DFT results

Q: What does DFT-r2SCAN give for an excess helium atom in a-WN (in one cell, at the highest saddle of the easiest endless path, with nearby atoms W 1.90, W 2.03, N 2.11, N 2.17 Å away) (remark: a learned potential made the glass)?
A: The QTAIM charge on He is -0.11 e, the approximate V̄_He per atom is 11.6 Å^3 and the greatest distance moved by a host atom (one of the tungsten atoms) is 0.51 angstrom.

Q: What does DFT-r2SCAN give for He migration by the interstitial mechanism in Ru2Al3 (space group I4/mmm) (at the highest saddle for diffusion within the (001) plane, He next to 2 Al)?
A: The net Bader charge of helium is -0.23 e and the Bader atomic volume of helium is 4.2 Å^3.